DFT results

When triclinic O9 V8 (P-1, triclinic) is calculated with hybrid DFT (HSE06), the ΔH<sub>f</sub> is -2.6 eV per atom.

We ran DFT (r2SCAN) on CdP2H (C2/c) and found that its ΔH<sub>f</sub> is -0.1 eV per atom.

When rhombohedral Ba6 O18 Ta5 (R-3m, rhombohedral) is calculated with DFT (r2SCAN), the ΔH<sub>f</sub> is -3.3 eV per atom.

We ran r²SCAN+rVV10 on triclinic As16 Ga1 In13 Li1 Mg1 Mn1 (P1, triclinic) and found that its ΔH<sub>f</sub> is -0.4 eV per atom.

We ran DFT (r2SCAN) on rhombohedral La1 O4 Sc2 (R-3m, rhombohedral) and found that its ΔH<sub>f</sub> is -3.5 eV per atom.

When LaGa4Ge2 (C2) is calculated with DFT (r2SCAN), the ΔH<sub>f</sub> is -0.3 eV per atom.

When orthorhombic B3 Ti1 V1 (Cmcm, orthorhombic) is calculated with DFT (r2SCAN), the ΔH<sub>f</sub> is -0.9 eV per atom.

When orthorhombic Er3 Ge3 Ru2 (Cmcm, orthorhombic) is calculated with DFT (r2SCAN), the ΔH<sub>f</sub> is -0.9 eV per atom.

When orthorhombic Ag1 Ba1 Lu1 Te3 (Cmcm, orthorhombic) is calculated with r²SCAN+rVV10, the ΔH<sub>f</sub> is -1.4 eV per atom.

We ran DFT (r2SCAN) on monoclinic Bi1 Cs1 Mo1 O5 (P2/c, monoclinic) and found that its ΔH<sub>f</sub> is -1.9 eV per atom.

We ran DFT (r2SCAN) on Tb2S3 (Pnma) and found that its ΔH<sub>f</sub> is -2.4 eV per atom.

We ran DFT (r2SCAN) on trigonal As2 Hf5 N8 Te2 Zr3 (P3m1, trigonal) and found that its ΔH<sub>f</sub> is -1.6 eV per atom.